DFT results

θ-Al2O3 (C2/m), vacancy of Al, on the Al site with 4 O neighbours at a mean 1.77 Å, net spin 2 μB at charge -1 and 1 μB at charge -2, in a metastable form at charge -2
functional: HISS
configuration coordinate displacement ΔQ for the -1/-2 transition: 1.58 amu^½ Å
largest shift in atomic position between the relaxed -1 and -2 charge states: 0.16 angstrom

α-quartz SiO2 (P3221), S on O's site next to Zr on Si's site, net spin 0 μB at charge +2 and 1 μB at charge +1, in a metastable form at charge +1
functional: HISS
remark: it has rearranged away from the named sites
configuration coordinate displacement ΔQ for the +2/+1 transition: 12.64 amu^½ Å
largest shift in atomic position between the relaxed +2 and +1 charge states: 1.11 angstrom

c-elemental silicon, Ga$_{Si}$-Ga$_{Si}$, total magnetic moment 0 μB for q = 0 and 1 μB for q = -1
functional: HISS
configuration coordinate displacement ΔQ for the 0/-1 transition: 3.08 amu^½ Å
largest shift in atomic position between the relaxed 0 and -1 charge states: 0.25 angstrom

monoclinic hafnium(IV) oxide (P2$_1$/c), Ba$_{Hf}$-H$_{i}$, total magnetic moment 0 μB for q = +1 and 1 μB for q = 0
functional: HSE06
remark: one charge is never the lowest (negative U)
configuration coordinate displacement ΔQ for the +1/0 transition: 4.87 amu^½ Å
largest shift in atomic position between the relaxed +1 and 0 charge states: 0.47 angstrom

4H-carborundum (P6$_3$mc), Mg$_{Si}$-Si$_{C}$, on the quasi-cubic site of C and the quasi-cubic site of Si, net spin 0 μB at charge 0 and 1 μB at charge -1
functional: DD-r2SCAN
configuration coordinate displacement ΔQ for the 0/-1 transition: 1.18 amu^½ Å
largest shift in atomic position between the relaxed 0 and -1 charge states: 0.15 angstrom

hafnium zirconate (Pc), La$_{Zr}$-V$_{O}$, 1Hf+2Zr-coordinated O site (mean 2.11 Å), net spin polarization 1 μB in the 0 charge state and 0 μB in the -1 charge state
functional: DD-r2SCAN
configuration coordinate displacement ΔQ for the 0/-1 transition: 2.13 amu^½ Å
largest shift in atomic position between the relaxed 0 and -1 charge states: 0.13 angstrom

cubic yttrium sesquioxide (Ia$\bar{3}$), Co$_{Y}$, Y site type: 6 × O at mean 2.28 Å, spin polarization 3 μB at q = +1 and 4 μB at q = 0, metastable minimum used for q = +1
functional: HISS
remark: the same atoms are lower as another defect
configuration coordinate displacement ΔQ for the +1/0 transition: 2.82 amu^½ Å
largest shift in atomic position between the relaxed +1 and 0 charge states: 0.33 angstrom